Simulation summary

r2SCAN gives Ag1 Au4 Zn2 (space group I4/mmm) a Drude plasma frequency of 6.47 eV, an rms band velocity at the Fermi level of 9.93 ×10⁵ m/s, a product of resistivity and mean free path of 13.0 ×10⁻¹⁶ Ω m², a minimum plasma frequency of 6.42 eV, a largest principal value of ωp of 6.49 eV and a ρ0λ along the best axis of 12.3 ×10⁻¹⁶ Ω m².
r2SCAN gives Zr3CoRh2 (space group Cmmm) a Drude plasma frequency of 3.91 eV, an rms band velocity at the Fermi level of 4.03 ×10⁵ m/s, a product of resistivity and mean free path of 14.2 ×10⁻¹⁶ Ω m², a minimum plasma frequency of 3.43 eV, a largest principal value of ωp of 4.28 eV and a ρ0λ along the best axis of 12.3 ×10⁻¹⁶ Ω m².
r2SCAN gives Ga4 Hf1 Rh5 (space group P4/mmm) a Drude plasma frequency of 4.20 eV, an rms band velocity at the Fermi level of 5.67 ×10⁵ m/s, a product of resistivity and mean free path of 18.1 ×10⁻¹⁶ Ω m², a minimum plasma frequency of 3.86 eV, a largest principal value of ωp of 4.36 eV and a ρ0λ along the best axis of 15.9 ×10⁻¹⁶ Ω m².
r2SCAN gives As4 Ni2 Pd2 Ti1 Zr2 (space group Pm) a Drude plasma frequency of 1.19 eV, an rms band velocity at the Fermi level of 2.45 ×10⁵ m/s, a product of resistivity and mean free path of 92.6 ×10⁻¹⁶ Ω m², a minimum plasma frequency of 1.08 eV, a largest principal value of ωp of 1.35 eV and a ρ0λ along the best axis of 73.8 ×10⁻¹⁶ Ω m².
r2SCAN gives Al3 La1 O12 Sr3 Ta1 (space group Amm2) a Drude plasma frequency of 1.29 eV, an rms band velocity at the Fermi level of 1.70 ×10⁵ m/s, a product of resistivity and mean free path of 54.1 ×10⁻¹⁶ Ω m², a minimum plasma frequency of 1.24 eV, a largest principal value of ωp of 1.36 eV and a ρ0λ along the best axis of 49.8 ×10⁻¹⁶ Ω m².
r2SCAN gives Bi1 S1 Sc2 (space group R3m) a Drude plasma frequency of 3.45 eV, an rms band velocity at the Fermi level of 3.70 ×10⁵ m/s, a product of resistivity and mean free path of 15.8 ×10⁻¹⁶ Ω m², a minimum plasma frequency of 2.40 eV, a largest principal value of ωp of 3.87 eV and a ρ0λ along the best axis of 12.7 ×10⁻¹⁶ Ω m².
r2SCAN+rVV10 predicts that Sr2Pd3InSb4 (space group P-4m2) has a Drude plasma frequency of 3.31 eV, an rms band velocity at the Fermi level of 5.18 ×10⁵ m/s, a product of resistivity and mean free path of 25.1 ×10⁻¹⁶ Ω m², a minimum plasma frequency of 2.11 eV, a largest principal value of ωp of 3.77 eV and a ρ0λ along the best axis of 19.9 ×10⁻¹⁶ Ω m².
r2SCAN gives Mg2 Pd1 Zr1 (space group Cmcm) a Drude plasma frequency of 3.11 eV, an rms band velocity at the Fermi level of 3.54 ×10⁵ m/s, a product of resistivity and mean free path of 19.2 ×10⁻¹⁶ Ω m², a minimum plasma frequency of 2.67 eV, a largest principal value of ωp of 3.44 eV and a ρ0λ along the best axis of 15.6 ×10⁻¹⁶ Ω m².